Computed values

At the r2SCAN level, Ta11Cr [Cmmm] (+1.6% equibiaxial strain in (100)) shows a density of states within about 0.4 eV of the Fermi level of 1.204 states/eV per atom, an energy relative to the unstrained cell of 6.247 meV/atom and a mean in-plane stress, positive in tension of 3.505 GPa.